- Sr2AlBiO6 in I4/m, (100) surface, 5.6 Å film: DFT-PBEsol surface energy 0.96 J/m²
- IrCu8 in I4/mmm, tetragonal, (100) face, 7.6 Å thick film: PET-OMAD-S (machine-learned potential) surface energy 1.92 J/m²
- Pd5Zn in P-62m, hexagonal, (10-10) face, 8.2 Å thick film: r2SCAN+D3(BJ) surface energy 2.25 J/m²
- K2HgCl4 in C2/m, monoclinic, (001) face, 13.8 Å thick film: MACE-MPA-0+D3(BJ) (machine-learned potential) surface energy 0.19 J/m²